First-principles data

ZrCuGe$_{2}$ (P4/nmm, tetragonal) by r2SCAN+rVV10 => density ρ 7.63 g/cm³, energy above the lowest-energy combination of other phases -14 meV atom⁻¹, energy of cohesion 5.09 eV per atom, DOS at E$_{F}$ 0.40 per eV per atom
DyCrB4 (Pbam) by r2SCAN+rVV10 => density ρ 7.32 g/cm³, energy above the lowest-energy combination of other phases -121 meV atom⁻¹, DOS at E$_{F}$ 0.04 per eV per atom
BaMnSn (P4/nmm, tetragonal) by r2SCAN => density ρ 5.51 g/cm³, energy above the lowest-energy combination of other phases 27 meV atom⁻¹, energy of cohesion 3.38 eV per atom, DOS at E$_{F}$ 0.08 per eV per atom
Y$_{2}$NCl$_{3}$ (C2/c, monoclinic) by r2SCAN => density ρ 3.76 g/cm³, energy above the lowest-energy combination of other phases -27 meV atom⁻¹, energy of cohesion 5.28 eV per atom
Li$_{8}$Ga$_{3}$ (R$\bar{3}$m, rhombohedral) by r2SCAN => density ρ 2.54 g/cm³, energy above the lowest-energy combination of other phases 17 meV atom⁻¹, energy of cohesion 2.17 eV per atom, DOS at E$_{F}$ 0.36 per eV per atom
CsSbP$_{2}$O$_{7}$ (P1, triclinic) by r2SCAN => density ρ 3.51 g/cm³, energy of cohesion 4.89 eV per atom
Rb2PtF4 (I4/mmm) by PBE => density ρ 4.60 g/cm³, energy above the lowest-energy combination of other phases 51 meV atom⁻¹, energy of cohesion 3.77 eV per atom
ThNi$_{4}$Si (Cmmm, orthorhombic) by r2SCAN => density ρ 9.84 g/cm³, energy of cohesion 5.47 eV per atom, DOS at E$_{F}$ 0.606 per eV per atom
MnCo$_{2}$PdN (P4/mmm, tetragonal) by PBE => density ρ 8.58 g/cm³, energy above the lowest-energy combination of other phases 34 meV atom⁻¹, energy of cohesion 4.69 eV per atom, DOS at E$_{F}$ 0.86 per eV per atom
Cs$_{2}$AlH$_{5}$ (P4/mmm, tetragonal) by r2SCAN => density ρ 3.11 g/cm³, energy above the lowest-energy combination of other phases 9 meV atom⁻¹, energy of cohesion 2.40 eV per atom
sodium bismuth sulfide (R$\bar{3}$m, rhombohedral) by PBE => density ρ 5.02 g/cm³, energy above the lowest-energy combination of other phases -101 meV atom⁻¹, energy of cohesion 3.19 eV per atom
Li8B2N4(CN2) (C2/m) by r2SCAN+rVV10 => density ρ 1.76 g/cm³, energy above the lowest-energy combination of other phases 30 meV atom⁻¹, energy of cohesion 4.54 eV per atom
Rb$_{4}$OBr$_{2}$ (I4/mmm, tetragonal) by r2SCAN+rVV10 => density ρ 3.47 g/cm³, energy above the lowest-energy combination of other phases 17 meV atom⁻¹, energy of cohesion 2.92 eV per atom
Pb$_{2}$MgF$_{6}$ (P$\bar{3}$1m, trigonal) by r2SCAN => density ρ 6.49 g/cm³, energy above the lowest-energy combination of other phases 156 meV atom⁻¹, energy of cohesion 4.23 eV per atom
Sr2SbI (R-3m) by r2SCAN+rVV10 => density ρ 4.48 g/cm³, energy above the lowest-energy combination of other phases 9 meV atom⁻¹, energy of cohesion 3.61 eV per atom
HfMoO$_{4}$(TeO$_{3}$) (P3m1, trigonal) by r2SCAN+D4 => density ρ 5.90 g/cm³, energy above the lowest-energy combination of other phases 61 meV atom⁻¹
cesium dichlorobromide (Pa$\bar{3}$, cubic) by r2SCAN+rVV10 => density ρ 3.22 g/cm³, energy above the lowest-energy combination of other phases 34 meV atom⁻¹, energy of cohesion 2.53 eV per atom
Hf$_{2}$ICl$_{5}$ (Amm2, orthorhombic) by r2SCAN => density ρ 4.37 g/cm³, energy above the lowest-energy combination of other phases 30 meV atom⁻¹, energy of cohesion 4.37 eV per atom
Mn$_{4}$NBr$_{5}$ (P$\bar{3}$m1, trigonal) by r2SCAN+U+rVV10 => density ρ 4.51 g/cm³, energy above the lowest-energy combination of other phases 51 meV atom⁻¹, DOS at E$_{F}$ 0.01 per eV per atom
OsPS (P2$_{1}$/c, monoclinic) by r2SCAN => density ρ 9.11 g/cm³, energy above the lowest-energy combination of other phases 113 meV atom⁻¹, energy of cohesion 5.27 eV per atom [experimental value: density 9.24 g/cm³ (arsenopyrite type, 298 K, X-ray density)]
BaAgP (P6$_{3}$/mmc, hexagonal) by r2SCAN+rVV10 => density ρ 5.95 g/cm³, energy above the lowest-energy combination of other phases -62 meV atom⁻¹, energy of cohesion 3.87 eV per atom
UNbO$_{4}$(OH)$_{2}$ (Pc, monoclinic) by r2SCAN+rVV10 => density ρ 5.92 g/cm³, energy above the lowest-energy combination of other phases 33 meV atom⁻¹, energy of cohesion 6.00 eV per atom
CoSb2O6 (P42/mnm) by r2SCAN => density ρ 6.53 g/cm³, energy above the lowest-energy combination of other phases -67 meV atom⁻¹, energy of cohesion 4.50 eV per atom
MnCrAsO$_{6}$ (P312, trigonal) by r2SCAN => density ρ 5.47 g/cm³, energy above the lowest-energy combination of other phases 19 meV atom⁻¹, energy of cohesion 4.81 eV per atom